Calculations on NbNi₆Sb in Pmm2 with DFT (r2SCAN) yield a ΔHf of -0.15 eV per atom.

Calculations on LaSmSb in P4/nmm with DFT (r2SCAN) yield a ΔHf of -1.04 eV per atom.